[DFT-r2SCAN] Hf5Si4 in No. 92, titanium dopant on a hafnium site (6-fold site), 1 in 20: average DOS within approximately ±0.4 eV of the Fermi level = 0.482 states/eV per atom
[DFT-PBEsol] SnAg3, (0001)-oriented film, about 7 Å thick, with In for the outermost Sn: average nearest-neighbor distance ⟨d_NN⟩ = 2.917 Å, out-of-plane distance between the outermost atoms = 4.843 Å, separation between a replacement atom and the closest atom in the rest of the thin film = 2.966 Å
[DFT-PBEsol] CoRh in No. 123: lowest Γ-point phonon frequency excluding acoustic modes (imaginary reported as negative) = 193.1 cm⁻¹
[HSE06+D3(BJ)] 4H-SnS2 in P63mc, Ag substituting for Sn, 1 in 8: substitutional energy = 3.76 eV
[vdW-DF] BaLaNO in R3m: electron effective mass m* = 0.68 m₀
[DFT-r2SCAN] PtSnTi2S8 in No. 156, neutral sulfur vacancy defect (site 1 of 8), 36-atom cell: total spin moment m_s of the cell = 2 Bohr magnetons, maximum local spin moment = 0.571 Bohr magnetons
[r2SCAN+SOC] Al6RhBa in No. 123, neutral rhodium self-interstitial, 32-atom cell: average DOS within approximately ±0.4 eV of the Fermi level = 0.376 states/eV per atom
[MACE-MPA-0 (machine-learned potential)] IrPbNaH6 in No. 216, (110) facet, 7.8 Å film: surface energy per unit area = 0.24 J m-2
[mBEEF] Zr2HfAl4C6 in No. 160, cadmium dopant on an aluminum site (site 2 of 4), 1 in 16: average DOS within approximately ±0.4 eV of the Fermi level = 0.161 states/eV per atom
[r2SCAN+SOC] WNbS3Te in No. 6, neutral niobium-on-tungsten antisite, 36-atom cell: average DOS within approximately ±0.4 eV of the Fermi level = 0.456 states/eV per atom
[r2SCAN+rVV10] potassium metatantalate (KTaO3) in No. 12, neutral oxygen vacancy defect (site 2 of 3), 30-atom cell (remark: doubtful: differences from other cells or methods may come from unequal k-meshes, smearings or other settings): maximum local spin moment = 0.429 Bohr magnetons
[DFT-HSE06] RhRu3Y2Si4 in No. 115, neutral rhodium-on-ruthenium antisite (site 3 of 3), 30-atom cell, from the pure elements (remark: doubtful: it includes the strain energy of another functional's geometry): formation energy E_f = -0.57 eV